Simulation summary

DFT-r2SCAN predicts that Am2O2Se in P-3m1 has an electrons per atom (filled shells, Am 6d) of 1.3, a band centre from the Fermi level (filled shells, Am 6d) of -3.92 eV, an electrons per atom (filled shells, Am 5f) of 6.3, a band centre from the Fermi level (filled shells, Am 5f) of -0.95 eV, an electrons per atom (filled shells, O 2p) of 4.7 and a band centre from the Fermi level (filled shells, O 2p) of -4.12 eV.